With HISS, we obtain for palladium at the copper position (Pd_Cu) (site 2 of 2) in Cu2Sr3Ba in C2/m (substituted fraction x = 1/12) an average DOS within approximately ±0.4 eV of the Fermi level of 0.703 states/eV per atom.

Calculations on Ti5Se3S in Cm with TM yield an average DOS within approximately ±0.4 eV of the Fermi level of 0.759 states/eV per atom.

With DD-r2SCANH, we obtain for copper at the magnesium position (Cu_Mg) in Cd3Mg2S4Te in I-4m2 (25% Cu doping) (remark: doubtful: the k-mesh, or the interpolation on it, may be too coarse) a calculated largest gap near EF of 1.299 eV and a calculated E_gap (HOMO-LUMO) of 0.509 eV.

Calculations on NiTi3 in P4/mmm with EAM (force field) yield a V/N of 16.0 Å³/atom.

With LDA, we obtain for a GaInAuCa(110) slab in Cmc21 (film thickness 12.5 Å) an average DOS within approximately ±0.2 eV of the Fermi level of 0.396 states/eV per atom.

Calculations on the (001) surface of V in Pm-3n (4.1 Å film) with r2SCAN+D3(BJ)-ATM yield an average DOS within approximately ±0.2 eV of the Fermi level of 1.721 states/eV per atom.

With HSE06, we obtain for hexagonal Mn3Ge an average DOS within approximately ±0.4 eV of the Fermi level of 0.513 states/eV per atom, a spin polarization P close to the Fermi level of -53.85 % and a highest spin magnetic moment among all atomic sites of 4.246 μB. As measured, it has an ordered moment of 2 μB (hexagonal, for Mn, neutron diffraction).

With PET-OMat-S (machine-learned potential), we obtain for SnCr4Nb4 in Imm2 a G_Hill of 56.66 GPa, a Hill-averaged Young's modulus of 153.2 GPa, a highest phonon frequency at q = 0 for the cell used in the calculation of 295.7 1/cm, a ΔH_mix relative to Nb8Sn (I4/mmm) and Cr8Sn (I4/mmm) of 56.33 meV per atom, a Poisson's ratio νH in the Hill approximation of 0.352 and a polycrystalline longitudinal elastic wave velocity vl of 5.508 km/s.